formula & symmetry & case & theory & remark & result \\
\hline
Sc3Zr3Si2P4S24Cl & P1 & - & DFT-HSE06 & - & calculated E_g (direct) 2.53 eV \\
FNbO & No. 14 & spin-unpolarized & DFT-r2SCAN & - & calculated band-gap energy 1.16 eV \\
AgBa2C & No. 55 & - & DFT-r2SCAN & the magnetic order is undecided & max. atomic moment 0.04 Bohr magnetons; μ_0M 0.04 T; magnitude of the spin polarization at the Fermi level 19 % \\
F6FeMo & No. 74 & transition: either & HSE06 fit to orders, Monte Carlo & - & critical temperature of a spin model fitted to magnetic configurations computed with the HSE06 hybrid functional 87 K \\
Cu2AgP2 & I4/mmm & - & r2SCAN+rVV10 & - & ρ 6.72 g cm⁻³; formation energy ΔE_cp relative to the most competing phases 160 meV per atom; cohesive energy 3.66 eV/atom; density of states at the Fermi energy 0.26 per eV per atom \\
rock-salt caesium fluoride & - & - & diffusion Monte Carlo on cohesion (with LDA's fixed nodes, against r2SCAN) & - & DMC correction to the cohesive energy 0.03 eV/atom \\
Li6Mg6GaAlP8 & I-4m2 & - & r2SCANh & - & ΔH_f -0.79 eV/atom \\
Co3MoN4 & No. 215 & double counting: fixed, bands: r2scan, kelvin: 600 & r2SCAN+DMFT at 600 K with no U on the anions and a fixed double counting & - & magnetic-ion contribution to the states at the poorer edge of the DMFT gap (0 if there is no gap or a wide band sets it) 0.00 % \\
magnesium zirconium trioxide & No. 161 & - & DFT-r2SCAN & - & ρ 4.73 g cm⁻³; formation energy ΔE_cp relative to the most competing phases 48 meV per atom; cohesive energy 6.57 eV/atom \\
nickel orthophosphate & No. 166 & - & r2SCAN+U & the crystal is unstable & reaction energy for O2 evolution 4.34 eV per molecule \\
F2SeZr & No. 119 & - & r2SCAN+rVV10 & - & mean atomic volume 20.5 Å^3/atom \\
AgO6OsSr3 & No. 167 & - & DFT-r2SCAN & - & magnetic moment per atom 0.00 μ_B/atom \\